Simulation summary

diamond cubic silicon, Au_Si, charge 0, spin 1/2, about C1 symmetry, nucleus: Si with 3 Si at 2.30 to 2.36 Å and 1 Au at 2.38 Å, 3.95 Å from the atom with the most spin by hybrid DFT (HSE06) (remark: not the lowest state that a search found; the ground state is unsure; rough, as it's sensitive to the k-mesh; the isotropic part lacks core polarization) → ²⁹Si principal hyperfine coupling constant (smallest in magnitude) -6.97 MHz, intermediate-magnitude principal value of the ²⁹Si hyperfine tensor -9.47 MHz, largest-magnitude principal value of the ²⁹Si hyperfine tensor -27.7 MHz